First-principles data

Ge1 O5 Sb2 (Cmc2$_{1}$) was studied in r2SCAN+rVV10, where its ρ$_{calc}$ equals 5.90 g/cc and its cohesion energy equals 4.55 eV atom⁻¹.
Within r²SCAN, Cu1 Li3 S8 (Pc) is found to have a ρ$_{calc}$ of 2.68 g/cc, a decomposition energy ΔE$_{d}$ (compound minus competing phases) of 92 meV/atom, a cohesion energy of 3.20 eV atom⁻¹ and a N(E$_{F}$) of 0.28 per eV per atom.
Within r²SCAN, C15 TaV2 (Fd-3m) is found to have a ρ$_{calc}$ of 10.50 g/cc, a decomposition energy ΔE$_{d}$ (compound minus competing phases) of 15 meV/atom, a cohesion energy of 5.89 eV atom⁻¹ and a N(E$_{F}$) of 1.72 per eV per atom.
Within r²SCAN, CsNpO4 (Pbcm) is found to have a ρ$_{calc}$ of 6.53 g/cc and a cohesion energy of 5.36 eV atom⁻¹.
mu-Ta$_{6}$Fe$_{7}$ was studied in r²SCAN, where its ρ$_{calc}$ equals 13.21 g/cc, its decomposition energy ΔE$_{d}$ (compound minus competing phases) equals -4 meV/atom, its cohesion energy equals 6.28 eV atom⁻¹ and its N(E$_{F}$) equals 0.78 per eV per atom.
Within r2SCAN+rVV10, Li1 Pt1 S2 Sb1 (Pca2$_{1}$) is found to have a ρ$_{calc}$ of 6.73 g/cc, a decomposition energy ΔE$_{d}$ (compound minus competing phases) of 73 meV/atom and a cohesion energy of 4.05 eV atom⁻¹.
Ge1 K2 Pt2 (C222$_{1}$) was studied in r²SCAN, where its ρ$_{calc}$ equals 7.28 g/cc, its decomposition energy ΔE$_{d}$ (compound minus competing phases) equals -7 meV/atom, its cohesion energy equals 3.79 eV atom⁻¹ and its N(E$_{F}$) equals 0.37 per eV per atom.
When AlSi2ON3 (β, P63/m) is measured, the density is 3.123 g/cm³ (calculated from lattice parameters). Within r²SCAN, AlSi2ON3 (P21/m) is found to have a ρ$_{calc}$ of 3.11 g/cc, a decomposition energy ΔE$_{d}$ (compound minus competing phases) of 66 meV/atom and a cohesion energy of 6.04 eV atom⁻¹.